{"formula": "SnAs2Se2Te2", "sg": "I-4m2, #119", "xc": "PET-OMat-S (machine-learned potential)", "ΔHf [eV/atom]": 0.03}
{"formula": "FeRhCu2", "sg": "P4/mmm, #123", "xc": "WC", "remark": "doubtful: it includes the strain energy of another functional's geometry", "ΔHf [eV/atom]": 0.06}
{"formula": "AgAuCu3In", "sg": "P-3m1, #164", "case": "ordering with P-3m1 symmetry, 100% of pairs unlike", "xc": "PBEsol", "ΔHf [eV/atom]": -0.01}
{"formula": "Sc6PtTe2", "sg": "P-62m, #189", "xc": "PBEsol", "ΔHf [eV/atom]": -0.92}
{"formula": "MgAg2GeSe4", "sg": "Ama2, #40", "xc": "revTPSS", "remark": "doubtful: it includes the strain energy of another functional's geometry", "ΔHf [eV/atom]": -0.30}
{"formula": "Ga4AlN3As2", "sg": "Cm, #8", "xc": "r2SCAN+SOC", "remark": "doubtful: it includes the strain energy of another functional's geometry", "ΔHf [eV/atom]": -0.46}
{"formula": "TiMoNiAl5", "sg": "P2", "xc": "MS-PBEl", "remark": "doubtful: it includes the strain energy of another functional's geometry", "ΔHf [eV/atom]": -0.33}
{"formula": "Sr2Zn4Ga3Sn", "sg": "P-4m2, #115", "xc": "r2SCAN", "ΔHf [eV/atom]": -0.39}